First-principles data

the aqueous equilibrium [Zn(H2O)6]²⁺ ⇌ [Zn(OH)(H2O)5]⁺ + H⁺ was studied in PBE0-D3(BJ)/SMD//B3LYP-D4 with 12 explicit outer waters (remark: the same calculation in ωB97M-V/SMD missed its lab check; the method's mean absolute error on like measurements is 2.2 log units), where its pKa at 25 °C equals 5.6.
Within harmonic transition-state theory on RPBE//rev-vdW-DF2, SiH2F_ads → SiH2_ads + F_ads on silicon-terminated tetragonal WSi2(112) is found to have a log10 of the forward rate constant in s⁻¹ (200 °C) of 2.3, a log10 of the forward rate constant in s⁻¹ (300 °C) of 4.0, a log10 of the forward rate constant in s⁻¹ (400 °C) of 5.2 and a log10 of the backward rate constant in s⁻¹ (300 °C, per site at unit coverages) of 1.3.